Computed values

α-cristobalite SiO₂(101) at a single-silanol coverage of 4.9 groups/nm², etch step (*O)2HfF2 + HF(g) → (*O)HfF3 + *OH (HF breaking the Hf-O back bond; once the site has reacted with 1 HF; Hf in place of the reacting Si atom; the site also has a dative bond to *OH), simulation cell of 1.63 nm²
functional: r²SCAN+rVV10
remark: not checked against measurements
adsorption energy before reaction (negative if bound): -0.78 eV
reaction energy (from the separated reactants to the product): -0.65 eV

Si(111) terminated with one H per outermost Si atom, etch step (*Si)GeBr3 + Br(g) → *Si• + GeBr4(g) (Br• breaking the last Ge-Si back bond, from the Ge side), surface area of 1.15 nm² per cell
functional: HSE06-D3(BJ)//r²SCAN+rVV10
remark: not checked against measurements; without the halogen atom's spin-orbit coupling
adsorption energy before reaction (negative if bound): -0.32 eV
reaction energy (from the separated reactants to the separated products): -0.12 eV
reaction energy (from the separated reactants to the adsorbed products, before desorption): -0.74 eV

otherwise H-terminated 4H-SiC(0001) with bilayer steps, reaction SiH2Cl2(g) → SiH2Cl* + Cl* (dissociative adsorption) at two neighbouring atoms of a step's edge (bare C and bare C), A = 2.62 nm² per surface cell
functional: rev-vdW-DF2//r²SCAN+rVV10
remark: not checked against measurements
adsorption energy before reaction (negative if bound): -0.34 eV
reaction energy (from the separated reactants to the product): -1.80 eV

Ge(111):Cl, reaction SiH4(g) + Cl* → SiH3* + HCl(g) (exchange with a surface group; the two bonds swap partners) at a surface Ge atom, A = 1.25 nm² per surface cell
functional: HSE06-D3(BJ)//r²SCAN+rVV10 with a CCSD(T) cluster correction
remark: not checked against measurements
adsorption energy before reaction (negative if bound): -0.17 eV
reaction energy (from the separated reactants to the separated products): 0.05 eV
reaction energy (from the separated reactants to the adsorbed products, before desorption): -0.13 eV
desorption energy of the gaseous product: 0.18 eV

clean InP(111)A-2×2, reaction Zn(C2H5)2(g) → ZnC2H5* + C2H5* (dissociative adsorption; ZnC2H5 goes to the P atom and C2H5 to the In atom) at two bonded surface atoms (bare In and bare P), 1.80 nm² cell
functional: HSE06-D3(BJ)//r²SCAN+rVV10
remark: not checked against measurements
adsorption energy before reaction (negative if bound): -0.88 eV
reaction energy (from the separated reactants to the product): -2.36 eV

H-covered Si0.5Ge0.5(001)-2×1, strained to the lattice of Si (−2.0%), reaction SiCl2(g) + H* → SiHCl2* (insertion in a surface bond) at a surface Si atom, 2.36 nm² cell
functional: RPBE//r²SCAN+rVV10
remark: not checked against measurements; one random arrangement of the alloy
adsorption energy before reaction (negative if bound): 0.28 eV
reaction energy (from the separated reactants to the product): -1.18 eV

hydroxylated HfO₂ (monoclinic) (1̄11), 2.3 terminal + 2.3 bridging OH/nm^2, reaction O-MoF5* + H2O → O-MoF4(OH)* + HF (co-reactant's ligand exchange; following O-H* + MoF6 → O-MoF5* + HF; the grafted Mo is bonded to two O of the surface), A = 1.31 nm² per surface cell
functional: r²SCAN+rVV10
remark: not checked against measurements; the reference surface relaxed to a lower form
adsorption energy before reaction (negative if bound): -1.47 eV
reaction energy (from the separated reactants to the separated products): 0.28 eV
reaction energy (from the separated reactants to the separated products, at the best site found): 0.07 eV
reaction energy (from the separated reactants to the adsorbed products, before desorption): -0.43 eV
desorption energy of the gaseous product: 0.71 eV

clean monoclinic WO₃(001) surface, etch step HCl(g) → Cl (on 1 W) + H (on 1 O) (HCl splitting its H-Cl bond, starting over W and O), surface area of 1.08 nm² per cell
functional: HSE06-D3(BJ)//r²SCAN+rVV10
remark: not checked against measurements
adsorption energy before reaction (negative if bound): -0.57 eV
reaction energy (from the separated reactants to the product): -0.35 eV

hydroxyl-terminated α-Al₂O₃(0001), 15.3 bridging OH per nm², reaction O-H* + Si(OEt)4 → O-Si(OEt)3* + EtOH (first ligand exchange), A = 1.37 nm² per surface cell
functional: r²SCAN+rVV10
remark: not checked against measurements
adsorption energy before reaction (negative if bound): -1.07 eV
reaction energy (from the separated reactants to the separated products): -0.67 eV
reaction energy (from the separated reactants to the separated products, at the best site found): -0.84 eV
reaction energy (from the separated reactants to the adsorbed products, before desorption): -1.54 eV
desorption energy of the gaseous product: 0.87 eV

fluorinated wurtzite ZnO(101̄0) with 11.9 F/nm², ligand transfer F* + HBr → Br* + HF, which hands Br to a top Zn atom (originally bonded to 4 F and 1 O), surface area of 1.34 nm² per cell
functional: RPBE//r²SCAN+rVV10
remark: not checked against measurements; the surface is metastable, as it has a lower form
adsorption energy before reaction (negative if bound): 0.29 eV
reaction energy (from the separated reactants to the separated products): -0.55 eV
reaction energy (from the separated reactants to the adsorbed products, before desorption): -0.32 eV
desorption energy of the gaseous product: -0.23 eV

hydroxylated hexagonal La₂O₃(0001) at a coverage of 10.0 OH per nm², reaction O-Hf(NEtMe)3* + H2O → O-Hf(NEtMe)2(OH)* + HNEtMe (co-reactant's ligand exchange; following O-H* + Hf(NEtMe)4 → O-Hf(NEtMe)3* + HNEtMe; the grafted Hf is bonded to one O and one OH of the surface), A = 1.20 nm² per surface cell
functional: RPBE//r²SCAN+rVV10
remark: not checked against measurements
adsorption energy before reaction (negative if bound): -0.26 eV
reaction energy (from the separated reactants to the separated products): -1.15 eV
reaction energy (from the separated reactants to the adsorbed products, before desorption): -0.46 eV
desorption energy of the gaseous product: -0.70 eV

adsorbate-free GaN(101̄0), etch step CF4(g) → CF3 (on 1 Ga and 1 N) + F (on 1 Ga) (CF4 breaking its C-F bond), simulation cell of 0.99 nm²
functional: RPBE//r²SCAN+rVV10
remark: not checked against measurements
adsorption energy before reaction (negative if bound): 0.18 eV
reaction energy (from the separated reactants to the product): -1.78 eV

alpha-AlF₃ (011̄2), 5-fold coordinated site, ligand transfer F* + TiCl4 → Cl* + TiFCl3, which hands Cl to a top Al atom (originally bonded to 5 F), surface area of 1.92 nm² per cell
functional: HSE06-D3(BJ)//r²SCAN+rVV10
remark: not checked against measurements
adsorption energy before reaction (negative if bound): -1.49 eV
reaction energy (from the separated reactants to the adsorbed products, before desorption): -0.38 eV

β-Si3N4(0001) with 6.0 NH2 and 6.0 NH per nm², reaction N-AlMe(OiPr)* + NH3 → N-Al(NH2)(OiPr)* + CH4 (co-reactant's ligand exchange; following N-H* + AlMe2(OiPr) → N-AlMe(OiPr)* + CH4; the grafted Al is bonded to one N and two NH2 of the surface), 1.50 nm² cell
functional: HSE06-D3(BJ)//r²SCAN+rVV10
remark: not checked against measurements
adsorption energy before reaction (negative if bound): -0.37 eV
reaction energy (from the separated reactants to the separated products): -0.83 eV
reaction energy (from the separated reactants to the adsorbed products, before desorption): -1.00 eV
desorption energy of the gaseous product: 0.17 eV

hydroxylated bixbyite In2O3(111), with 3.4 bridging OH per nm², reaction O-H* + SnMe4 → O-SnMe3* + CH4 (first ligand exchange), 1.78 nm² cell
functional: HSE06-D3(BJ)//r²SCAN+rVV10
remark: not checked against measurements
adsorption energy before reaction (negative if bound): -0.83 eV
reaction energy (from the separated reactants to the separated products): -0.82 eV
reaction energy (from the separated reactants to the separated products, at the best site found): -1.28 eV
reaction energy (from the separated reactants to the adsorbed products, before desorption): -1.09 eV
desorption energy of the gaseous product: 0.27 eV

Ru(0001), with a quarter layer of O in hcp hollows (2×2), reaction Hf(NMe2)4 → Hf(NMe2)3* + NMe2* (dissociative adsorption), 1.01 nm² cell
functional: RPBE//r²SCAN+rVV10
remark: not checked against measurements
adsorption energy before reaction (negative if bound): 0.80 eV
reaction energy (from the separated reactants to the product): 0.94 eV
reaction energy (from the separated reactants to the product, at the best site found): 0.61 eV

H-covered AlN(0001)-2×2 with N adatoms, reaction Ga(CH3)3(g) + H* → Ga(CH3)2* + CH4(g) (exchange with a surface group; the molecule's C atom bonds to the surface group's H atom, and the rest of the molecule stays on the surface) at a surface N adatom, 1.00 nm² cell
functional: ωB97M-V//r²SCAN+rVV10
remark: not checked against measurements
adsorption energy before reaction (negative if bound): -1.03 eV
reaction energy (from the separated reactants to the separated products): -0.94 eV
reaction energy (from the separated reactants to the adsorbed products, before desorption): -1.25 eV
desorption energy of the gaseous product: 0.30 eV

β-ZrF₄(100) bearing one additional ZrF₄ unit, ligand transfer F* + Al(CH3)3 → CH3* + AlF(CH3)2, which hands CH3 to the added Zr atom (originally bonded to 6 F), surface area of 1.54 nm² per cell
functional: rev-vdW-DF2//r²SCAN+rVV10
remark: not checked against measurements
adsorption energy before reaction (negative if bound): -1.05 eV
reaction energy (from the separated reactants to the adsorbed products, before desorption): -1.34 eV
reaction energy (from the separated reactants to the separated products, in the surface's lowest form found): 0.26 eV

clean AlAs(110) surface, reaction Zn(CH3)2(g) → ZnCH3* + CH3* (dissociative adsorption; ZnCH3 goes to the As atom and CH3 to the Al atom) at two bonded surface atoms (bare Al and bare As), A = 1.36 nm² per surface cell
functional: rev-vdW-DF2//r²SCAN+rVV10
remark: not checked against measurements
adsorption energy before reaction (negative if bound): -1.00 eV
reaction energy (from the separated reactants to the product): -1.30 eV

bare W(110), reaction H2 → H* + H* (dissociative adsorption), 1.13 nm² cell
functional: r²SCAN+rVV10
remark: not checked against measurements
adsorption energy before reaction (negative if bound): -0.57 eV
reaction energy (from the separated reactants to the product): -1.75 eV

H-terminated InN(0001), reaction GaCH3(g) + H* → GaH(CH3)* (insertion in a surface bond) at a surface In atom, 0.75 ML H coverage, 1.30 nm² surface cell
functional: rev-vdW-DF2//r²SCAN+rVV10
remark: not checked against measurements
adsorption energy before reaction (negative if bound): -2.15 eV
reaction energy (from the separated reactants to the product): -1.62 eV

clean (001) surface of GaAs in the β2(2×4) structure, reaction Zn(CH3)2(g) → ZnCH3* + CH3* (dissociative adsorption) at the two atoms of one dimer (bare As and bare As), dimer in the top layer, surface cell of 2.55 nm²
functional: RPBE//r²SCAN+rVV10
remark: not checked against measurements
adsorption energy before reaction (negative if bound): 0.31 eV
reaction energy (from the separated reactants to the product): 0.26 eV